Computed values

| Formula | Theory | E_bind(N2) [kJ/mol] | E_bind(CO2) [kJ/mol] | Calculated density [g cm⁻³] | D_f [angstrom] |
|---|---|---|---|---|---|
| copper bound at the boron site in silica of chabazite topology with 4 Ge | PBE-D3 | 67.5 | 37.5 | 2.07 | 3.0 |